First-principles data

1. ZrWGa6 (C2/m): PBE minimum first-shell coordination distance d_min of W 2.676 Å, distance from W to its farthest first-shell neighbor 2.942 Å
2. WMoO6 (P4cc), -1% biaxial strain in the (100) plane: PBEsol (remark: doubtful) minimum first-shell coordination distance d_min of W 1.754 Å